Crystal; Symmetry; Theory; Bulk modulus [GPa]
MgPdHg; P-3m1, #164; DFT (r2SCAN); 95